Computed values

- BeGe₂N₄Zn [#82]: DFT (r2SCAN) lattice constant a 4.357 Å, unit-cell edge length c 8.660 Å, D_calc 5.568 g/cm^3, mean nearest-neighbour (NN) spacing 1.845 Å